First-principles data

Compound & Symmetry & Case & Theory & Remark & Result \\
\hline
trigonal MoWS3Se & P3m1 & under biaxial strain of -1.2% in the (0001) plane & GFN1-xTB (tight binding) & doubtful: it relaxed to a cell whose proportions differ from the given one's by over 8% & electron effective mass 0.90 m_e \\
monoclinic zirconium(IV) silicate & P2/c & under 8 GPa pressure & DFT-PBEsol & - & electron effective mass 1.55 m_e \\
trigonal tantalum chromium vanadium nitride Ta2CrV2N5 & P3m1 & uniaxial strain ε = +1% along [0001] & CHGNet 0.3.0 (machine-learned potential) & - & energy relative to the unstrained cell 1.024 meV/atom; uniaxial stress, positive in tension 3.331 GPa \\
cubic PbNa2ClF6 & Fm-3m & - & TPSS & doubtful: it includes the strain energy of another functional's geometry & formation energy -1.7 eV/atom \\
monoclinic AgKGeS3 & P2_1 & - & DFT-r2SCAN & - & volume 25 Å³/atom \\
tetragonal intermetallic La2Bi & I4/mmm & under biaxial strain of +1.5% in the (001) plane & DFT-PBE & - & density of states within about 0.2 eV of the Fermi level 1.363 states/eV per atom \\
rhombohedral SnMg2GeO6 & R3 & [0001], [11-20] shear strain component = +0.75% & RPBE & doubtful: it includes the strain energy of another functional's geometry & energy relative to the unstrained cell 0.156 meV/atom \\
trigonal GaBP2 & P3m1 & - & DFT-PBE & - & electron effective mass 0.32 m_e \\
NiTi2O5 & Cmcm & - & PBE+U & - & lattice constant a 3.802 Å; lattice constant b 9.696 Å; lattice constant c 10.07 Å \\
CrGaS2I2 & Pmm2 & - & DFT-r2SCAN & - & magnetic moment 0.5 μB/atom \\
WVSeTe3 & P3m1 & - & DFT (LDA) & - & density of states within about 0.2 eV of the Fermi level 0.351 states/eV per atom; spin polarisation near the Fermi level -39.69 %; largest spin moment on one atom 0.817 μB \\
rhombohedral intermetallic AgCu3Pd2Sn2 & R3m & - & revPBE & - & density of states within about 0.2 eV of the Fermi level 0.326 states/eV per atom \\
hexagonal tantalum indium sulfide TaInS2 & P6_3/mmc & - & DFT-PBE & - & theoretical band gap 0.0 eV \\
GaAl3N4 & P-4m2 & - & DFT-PBEsol & doubtful & hole mass (harmonic mean over directions) 0.640 m_e \\
rhombohedral vanadium cobalt nickel silicide V2CoNiSi8 & R3m & under biaxial strain of +2% in the (0001) plane & DFT-PBEsol & - & density of states within about 0.4 eV of the Fermi level 0.488 states/eV per atom \\
cubic barium tantalum oxide BaTaO3 & Pm-3m & - & SCAN & doubtful & density of states within about 0.2 eV of the Fermi level 0.230 states/eV per atom \\
B2 MnPd & Pm-3m & - & DFT (LDA) & not the ground state & magnetic moment 2.2 μB/atom \\
w-boron nitride & - & +3% biaxial strain parallel to (0001), zero out-of-plane strain & GFN1-xTB (tight binding) & - & energy relative to the unstrained cell 33.03 meV/atom; mean in-plane stress, positive in tension 27.89 GPa \\
hexagonal intermetallic TaCo & P-6m2 & - & DFT-PBEsol & - & magnetic moment 0.4 μB/atom \\
monoclinic hafnium vanadium niobium nitride HfVNb2N4 & P2/m & +1.6% biaxial strain parallel to (100), zero out-of-plane strain & DFT (LDA) & - & density of states within about 0.2 eV of the Fermi level 0.568 states/eV per atom; energy relative to the unstrained cell 11.15 meV/atom; mean in-plane stress, positive in tension 11.03 GPa \\
wurtzite InN & P63mc & - & PBEsol+D3(BJ) & - & lowest optical phonon at the zone centre (negative if imaginary) 82.42 cm⁻¹ \\
tetragonal barium iron oxide Ba3Fe2O6 & I4/mmm & - & MS2 & - & magnetic moment 0.2 μB/atom \\
WMoSe3Te & P3m1 & - & DFT-r2SCAN & - & theoretical band gap 0.3 eV \\
monoclinic W3NbS3Se5 & Cm & uniaxial strain ε = -0.5% along [001] & GFN1-xTB (tight binding) & - & volume 18 Å³/atom \\